First-principles data

## clean Ru(0001), reaction Ru(chd)(CO)3 → C9H7O3Ru* + H* (by C-H scission; Ru(chd)(CO)3 = tricarbonyl(1,3-cyclohexadiene)ruthenium) at a full inhibitor layer of ethanol (bound by EtOH → C2H5O* + ½ H2; 5.7 per nm²), supercell area 1.57 nm², p_gas = 10 Pa
transition-state theory on r2SCAN+rVV10 results
remark: not checked against measurements; an unconfirmed saddle; the inhibitors move aside, over an unknown barrier; with estimated vibrations
log10 of the attempt frequency for reaction from the adsorbed state in s⁻¹ at 250 °C: 10.2
log10 of the rate constant from the adsorbed state in s⁻¹ at 250 °C: -5.1

## amorphous Si3N4 with 4.3 NH2 and 4.3 NH per nm², reaction N-[C4H8O]* + Mo(NtBu)2(NMe2)2 → N-Mo(NtBu)2(NMe2)* + [C4H8O]NMe2* (Mo(NtBu)2(NMe2)2 = bis(tert-butylimido)bis(dimethylamido)molybdenum) at a full inhibitor layer of butanal (bound by butanal → C4H8O*; 0.9 per nm²), 1.16 nm² cell, gas at 10 Pa
transition-state theory on r2SCAN+rVV10 results
remark: not checked against measurements; crowded by its periodic images; from a constrained structure, not a true saddle; its edge-sharing tetrahedra may be unusually reactive; one patch of a glass that a learned potential made; the slab has a lower form; with estimated vibrations
log10 of the attempt frequency for reaction from the adsorbed state in s⁻¹ at 250 °C: 11.4
log10 of the rate constant from the adsorbed state in s⁻¹ at 250 °C: -39.2

## amorphous SiO2 with 4.1 OH per nm², reaction O-H* + HfCpCl3 → O-HfCl3* + CpH (HfCpCl3 = trichloro(cyclopentadienyl)hafnium) at a full inhibitor layer of acetic acid (bound by AcOH + OH* → C2H3O2* + H2O; 3.4 per nm²), less one molecule per cell,, 1.45 nm² cell, gas at 10 Pa
transition-state theory on r2SCAN+rVV10 results
remark: not checked against measurements; one patch of a glass that a learned potential made; the slab has a lower form; with estimated vibrations
log10 of the attempt frequency for reaction from the adsorbed state in s⁻¹ at 250 °C: 11.4
log10 of the rate constant from the adsorbed state in s⁻¹ at 250 °C: -1.3

## clean W(110), reaction [C6H13S]* + Hf(NMe2)4 → NMe2* + [C6H13S]Hf(NMe2)3 (Hf(NMe2)4 = tetrakis(dimethylamido)hafnium) at a full inhibitor layer of hexanethiol (bound by HexSH → C6H13S* + ½ H2; 6.1 per nm²), supercell area 1.48 nm², p_gas = 10 Pa
transition-state theory on r2SCAN+rVV10 results
remark: not checked against measurements; from a constrained structure, not a true saddle; with estimated vibrations
log10 of the attempt frequency for reaction from the adsorbed state in s⁻¹ at 250 °C: 8.5
log10 of the rate constant from the adsorbed state in s⁻¹ at 250 °C: -99.1